Calculated properties

- ZnBe4Se5 (R3m): r²SCAN shear modulus 48 GPa, Young's modulus 119 GPa
- Cu1 O4 Re1 (P3$_1$21): r2SCAN+U shear modulus 4 GPa, Young's modulus 11 GPa
- In1 Mg3 O4 (Pm$\bar{3}$m): r²SCAN shear modulus 77 GPa, Young's modulus 198 GPa
- Sc2TiB5 (Cmcm): r²SCAN shear modulus 203 GPa, Young's modulus 456 GPa
- B1 Gd1 O3 (R$\bar{3}$c): r²SCAN shear modulus 52 GPa, Young's modulus 139 GPa
- CaNb2CN2 (R-3m): r²SCAN shear modulus 145 GPa, Young's modulus 362 GPa
- Cd1 Sc2 Zn1 (Fm$\bar{3}$m): r²SCAN shear modulus 41 GPa, Young's modulus 105 GPa
- Cd1 Te1 (Pm$\bar{3}$n): r2SCAN+rVV10 shear modulus 7 GPa, Young's modulus 20 GPa; vs lab value: Cd1 Te1 (F-43m): shear modulus 14.2 GPa, Young's modulus 38.4 GPa
- chalcopyrite GaAlAs$_2$ (I$\bar{4}$2d): r2SCAN+rVV10 shear modulus 46 GPa, Young's modulus 115 GPa
- As1 Sb1 Te3 (P2$_1$/m): r2SCAN+rVV10 shear modulus 20 GPa, Young's modulus 49 GPa
- Al3 Cu1 Ni1 (Cmcm): r²SCAN shear modulus 87 GPa, Young's modulus 213 GPa
- Mg1 Sb4 Zn1 (P2$_1$/c): r2SCAN+rVV10 shear modulus 16 GPa, Young's modulus 43 GPa
- LiSr2La3Al2Ta2O15 (R-3c): r²SCAN shear modulus 76 GPa, Young's modulus 197 GPa
- Mo2 O4 Rb1 (P1): r²SCAN shear modulus 44 GPa, Young's modulus 116 GPa
- Bi2 Cs5 P1 Sn1 (Pnma): r2SCAN+rVV10 shear modulus 6 GPa, Young's modulus 17 GPa
- RbMn4O8 (Cm): r²SCAN shear modulus 55 GPa, Young's modulus 146 GPa